First-principles data

## AgCd2InSe4 (I-42m, no. 121)
r2SCAN results
net magnetic moment μ: 0.00 μB/atom

## Hf3GeSi5 (331) surface (F222, no. 22)
r2SCAN results
surface energy per unit area: 1.72 J/m²

## Ag2GeS3 (Cmc21)
r2SCAN+rVV10 results
ρ_calc: 4.85 g/cc
energy above the convex hull of competing phases: 13 meV per atom
cohesive energy E_c: 3.55 eV atom⁻¹
observed: density 4.828 g/cm³ (orthorhombic, calculated from lattice parameters, X-ray)

## RbVMoO6 (Pnma, no. 62)
r2SCAN results
weighted surface energy γ̄ (Wulff shape): 0.25 J/m²
Wulff area fraction of the main facet family: 69 %
flatness of the minimum-surface-energy crystal shape: 1.39
formation energy ΔE_f for a 5 nm crystallite: -2.299 eV atom⁻¹